{"formula": "unsupported (101) nanosheet comprising 6 cationic layers of t-HfO2 (P42/nmc)", "case": "indexed on a 3.6 × 3.6 × 5.2 Å cell, bare, doped with 1 Ta for Hf and 1 N for O per 45 Å² cell, dopants in the middle layers", "xc": "r2SCAN on r2SCAN+rVV10 geometries", "remark": "not checked against measurements; the doped film is only metastable", "solution energy (taking up monoclinic TaON and giving off monoclinic HfO2) [eV per Ta]": 0.622, "absolute change in vacuum-level offset upon doping [eV]": 0.03}